Simulation summary

| Compound | Symmetry | Case | Functional | Surface energy [J/m²] |
|---|---|---|---|---|
| ordered MgSe0.5Te0.5 | P4/mmm | (110) face, 11.4 Å film | SevenNet-0 (machine-learned potential) | 0.1 |